Calculated properties

Task: estimate the PBE+U result for K2Ni3O4 [C2/c].
Answer: ΔHf -1.2 eV atom⁻¹